Crystal, Symmetry, Case, Functional, Surface energy [J m-2]
SrMg2MnN4 (010), "Pmn2_1, no. 31", terminated by Mg2N2 over N, DFT (r2SCAN), 0.9
LaErS3, P21/m, "(10-3) surface, ending in S over Er, ErS, LaS and S", DFT (r2SCAN), 0.7